Formula	Symmetry	System	Theory	Refractive index n of the film at 248 nm	Thin-film extinction coefficient (k) at λ = 248 nm
TmAsSe	P4/nmm	gap: HSE06, wavelength: 248, period: 100, width: 30, height: 225	r2SCAN+rVV10, with independent particles	2.67	1.95